First-principles data

Crystal; Case; Functional; Silicon–phosphorus separation along the bond to the leaving group [angstrom]
the intermediate in the aqueous oxidation of the Si-P bond of SiH2(OH)-PH2 (a cluster model of phosphorus-doped silicon) by H2O2 with HF; "3 further explicit waters, etchant at 1 mol/L, its parts already together, multistep oxidation; at this point: adduct"; B3LYP-D4/C-PCM; 2.269